First-principles data

We ran HISS on an O vacancy with added H and F near the interface of amorphous HfO2 on amorphous In3GaZn2O8 (0.5 Å deep in a-In3GaZn2O8, measured from interface 1) (remark: one site in one model; not checked against measurements) and found that its binding energy (positive if bound) relative to a free H atom and a free F atom (charge 0 before and after) is 7.27 eV and its binding energy (positive if bound) relative to a free H atom and a free F atom (Fermi level at the CBM of amorphous In3GaZn2O8) is 7.27 eV.
We ran HISS on a near-interfacial O vacancy with incorporated hydrogen and fluorine in the all-amorphous SiO2/InGaZnO4 heterostructure (model no. 2) (1.7 Å deep in a-SiO2, measured from interface 1) (remark: one site in one model; includes a wider rearrangement of the stack; the defect moves or rebonds away from this site; not checked against measurements) and found that its binding energy (positive if bound) relative to a free H atom and a free F atom (charge +2 before and after) is 8.06 eV, its binding energy (positive if bound) relative to a free H atom and a free F atom (Fermi level at the VBM of amorphous InGaZnO4) is 8.06 eV and its binding energy (positive if bound) relative to a free H atom and a free F atom (Fermi level at mid-gap of amorphous InGaZnO4) is 8.06 eV.